Computed values

crystal & space group & system & functional & calculated band-gap energy [eV] \\
\hline
(100) HgZnS$_2$ surface & No. 31 & 9.8 Å thick layer & HSE & 2.21 \\
(10$\bar{1}$0) Zr$_3$Co$_2$PdAl$_3$ surface & No. 189 & 18.0 Å thick layer & HSE & 0.00 \\
GaAl7Sb7As & Pmm2 & - & r²SCAN50 & 3.03 \\
RbVBr3 & P63/mmc & (10-10) surface, 12.7 Å film & GGA-PBEsol & 0.21 \\
(110) CaScSe$_2$ surface & No. 123 & 14.0 Å thick layer & HSE & 0.00 \\
Sc$_2$NiIn & No. 123 & - & DFT-LDA & 0.00 \\
(100) MnCo$_3$ surface & No. 139 & 6.9 Å thick layer & HSE & 0.00 \\
YZrBi & No. 139 & - & HSE03+SOC & 0.00 \\